DFT results

Within DFT-LDA, CsSrBr3 (P1) (at 2 GPa) is found to have an electron band mass of 0.32 m_0.
geikielite (MgTiO3) (R-3) (-2% uniaxial strain along [11-20]) was studied in GGA-PBEsol (remark: doubtful: the k-points may have missed a band edge, or a crossing of bands), where its electron band mass equals 3.25 m_0.
orthorhombic O9 Te1 W2 (No. 65) (-3.6% [100] uniaxial strain) was studied in GLLB-SC (remark: doubtful), where its electron band mass equals 0.38 m_0.
tetragonal Ba1 Li4 N2 (No. 141) ((110)-plane biaxial strain: +0.5%) was studied in GGA-PBEsol, where its electron band mass equals 0.29 m_0.